Simulation summary

r2SCAN meta-GGA predicts that In4PdCa (space group Pmma, no. 51) has a heat of formation of -0.48 eV per atom.